Simulation summary

crystal, system, functional, remark, avg. bond length (stretching bonds) [Å]
clean p(2×2)-reconstructed Si(100) surface with asymmetric dimers, "band of the Si-Cl stretch of Cl bonded to Si (mixed with the motion of the slab's own bonds; one mode per cell) at the reacting site after the step HfCl4 → HfCl3* + Cl*, computational cell 1.2 nm² in area", rev-vdW-DF2, the product may have lower forms, 2.095
a-SiO2 (4.1 OH/nm²), "band of the symmetric Si-Cl stretch of Cl bonded to Si (one mode per cell) at the reacting site after the step O-H* + Si2Cl6 → O-Si(SiCl3)Cl2* + HCl (SiCl3 = trichlorosilyl), computational cell 1.5 nm² in area", rev-vdW-DF2, "one small patch, and a learned potential made the glass; the product may have lower forms", 2.054